compound & symmetry & method & remark & mixing enthalpy with respect to P3121 CdTe and P3121 CdS [meV/atom] \\
\hline
Cd6Te5S & I222 & LDA & doubtful: it includes the strain energy of another functional's geometry & 13.23 \\